formula, symmetry, case, functional, remark, result
AuAl2, Fm-3m, "In on Al's site, rich limits set by the pure elements or spontaneous vacancies, ignoring other compounds", RPBE on r²SCAN geometries, not checked against measurements, "solution energy of In under Au-rich conditions, relative to bulk In 0.07 eV; solution energy of In under Al-rich conditions, relative to bulk In 0.70 eV"
isolated Mo adatom on Al(111) with 25% Si in the top layer, -, -, transition-state theory on r²SCAN+rVV10, "not checked against measurements; the adatom is metastable, as it's lower once it enters or rearranges the surface; the added element's arrangement is assumed; the prefactor is assumed, and may be tenfold off", "atomic exchange rate per path, adatom with surface atom, at 25 °C 1.4e+10 s⁻¹; atomic exchange rate per path, adatom with surface atom, at 100 °C 5.3e+10 s⁻¹; atomic exchange rate per path, adatom with surface atom, at 250 °C 2.4e+11 s⁻¹"
hexafluoroacetylacetone (enol) adsorbed on a free monolayer of h-BN, -, "intact molecule, surface coverage 0.74 nm^-2", r²SCAN+rVV10, -, E_def(surface) 0.01 eV; ΔE_def of the adsorbate 0.03 eV; interaction energy between the deformed adsorbate and the deformed surface -0.64 eV; non-local dispersion part of the adsorption energy -0.41 eV
(1-102)-oriented α-Al2O3 with a hydroxylated surface (4.1 terminal and 4.1 bridging OH sites/nm²), -, "band of the bend of OH bonded to three Al (the 4th highest in wavenumber of 4 such; 2 modes per cell) at the reacting site after the step O-H* + SiMe3(NMe2) → O-SiMe3* + HNMe2, A_cell = 1.2 nm²", rev-vdW-DF2, not checked against measurements; the product may have lower forms, "infrared intensity I⊥ (per cell, field perpendicular to the surface plane) 37 km/mol"